Calculations on RuCo4AlSi4 (Amm2) with PET-OMat-S (machine-learned potential) yield a transverse speed of sound in a polycrystal of 2.973 km/s and an elastic Debye temperature of 443.0 K.

Calculations on AlAs$_4$Ga$_7$P$_4$ (P$\bar{1}$, no. 2) with PET-OMat-S (machine-learned potential) yield a transverse speed of sound in a polycrystal of 1.667 km/s and an elastic Debye temperature of 212.8 K.

Calculations on Ta3MoW4B4 (Amm2) with PET-OMat-S (machine-learned potential) yield a transverse speed of sound in a polycrystal of 3.259 km/s and an elastic Debye temperature of 459.4 K.

With HSE06, we obtain for Al5GaP5As (P1) a transverse speed of sound in a polycrystal of 4.197 km/s and an elastic Debye temperature of 504.1 K.

With MACE-MPA-0 (machine-learned potential), we obtain for Yb3AgHg2Ge3 (Amm2) a transverse speed of sound in a polycrystal of 1.545 km/s and an elastic Debye temperature of 182.4 K.

Calculations on Fe$_4$NiPt$_3$ (I4/mmm, no. 139) with EAM (force field) yield a transverse speed of sound in a polycrystal of 1.838 km/s and an elastic Debye temperature of 267.6 K.

With PET-OMat-S (machine-learned potential), we obtain for BaLi$_2$SSe$_2$SiTe (Cm, no. 8) a transverse speed of sound in a polycrystal of 1.958 km/s and an elastic Debye temperature of 217.7 K.

With optPBE-vdW, we obtain for As$_4$Ga$_3$In$_3$P$_2$ (Pm, no. 6) a transverse speed of sound in a polycrystal of 2.506 km/s and an elastic Debye temperature of 280.4 K.